Calculated properties

ordered MoSe1.5Te0.5 (P3m1) (P3m1 order with 24% unlike pairs) was studied in r²SCAN+D3(BJ), where its total energy minus that of the P3m1 configuration in which 6% of pairs are unlike equals 0.001 meV/atom.